DFT results

* ordered CsAgZn0.5Hg0.5Se2 [C222]: r2SCAN+D3(BJ)-ATM (remark: doubtful: the cell and its end members may not have kept one structure) ΔE_mix vs. I-4m2 CsAgHgSe2 and I-4m2 CsAgZnSe2 -10.95 meV atom⁻¹